compound	theory	remark	thermochemical onset at 0 K [eV]
Mo⁻ + NH3 channel in DEA to Mo(NH3) in the gas phase	B2GP-PLYP-D3(BJ)//ωB97X-D3(BJ)	not checked against measurements; a ground state's spin is unsure	-0.31
gas-phase ion-pair formation e⁻ + SiH2(SiMe3) → SiH2⁻ + SiMe3⁺ + e⁻	r2SCAN-D4//ωB97X-D3(BJ)	not checked against measurements	7.67